DFT results

| compound | system | functional | remark | isotropic component of the boron-11 hyperfine interaction [MHz] | ¹¹B anisotropic hyperfine constant b (A∥ = a + 2b) [MHz] |
|---|---|---|---|---|---|
| zincblende BN | O–Si defect pair (O_N–Si_B), charge +1, spin 1/2, about Cs symmetry, nucleus: B with 3 N at 1.51 to 1.56 Å, with the most spin | r2SCAN on HSE06 geometries | this charge is never the stable one; in a test radical the isotropic part was over 25% off the all-electron value | 120 | 29.1 |